Calculations on intermetallic Sc2Mg2Cu3 [R-3m] with r2SCAN meta-GGA yield an elastic tensor component C11 of 121 GPa, an elastic tensor component C12 of 72.6 GPa, an elastic tensor component C13 of 33.1 GPa, an elastic tensor component C33 of 116 GPa, an elastic tensor component C44 of 31.5 GPa and an elastic tensor component C14 of 3.3 GPa.